Computed values

Crystal & Symmetry & Case & Theory & Density of states within about 0.4 eV of the Fermi level [states/eV per atom] \\
\hline
ScCu$_9$Al$_2$ & C2/m, no. 12 & neutral $\mathrm{Al_{Cu}}$ defect (7-fold site), 36-atom simulation cell & DFT (PBEsol) & 0.448 \\